Simulation summary

At the RPBE on r2SCAN geometries level, Zn substituted at the Zr position in non-crystalline Zr41Si11N48 (mean over sites) (remark: not checked against measurements; a learned potential made the glass; other atoms move most in some hops; some hops don't start from their lowest state; some hops differ from the host atom's; only 2 sites gave a value; sites were chosen for an easy hop of the host's atom) shows a relative activation energy for vacancy hopping vs Zr (barrier difference less binding) of -1.56 eV.